DFT results

La4 O10 Pb1 Sn1 in #10 was studied in r2SCAN+D3(BJ), where its calculated band gap equals 1.87 eV.
Within r2SCAN+D3(BJ), a sheet of ScBr3 in R-3 (4 layers) is found to have a mean nearest-neighbour distance of 2.646 Å, a thickness excluding van der Waals radii of 21.80 Å and a mean interlayer distance of 6.252 Å.